Simulation summary

When a free-standing (110) film of 6 cation layers cut from polar orthorhombic (Pca21) Hf0.5Zr0.5O2 (polar axis c, Hf and Zr in alternate planes, bare) is calculated with r2SCAN+rVV10 (remark: the same calculation in HSE06 missed its lab check; the k-mesh can miss a band edge), the ionisation energy (from the bulk band edge, mean of both faces) is 6.17 eV. We ran HSE06 on r2SCAN+rVV10 geometries on a T-phase (P42/nmc) ZrO2 (001) film with 6 layers of metal ions and vacuum on both sides (indexed on a 3.6 × 3.6 × 5.2 Å cell, with 1 × (3 O replaced by 2 N) on each face per 26 Å² cell) (remark: this method missed its lab check; it may have no barrier to the lower form; only metastable; the k-mesh can miss a band edge) and found that its ionisation energy (from the bulk band edge, mean of both faces) is 6.70 eV.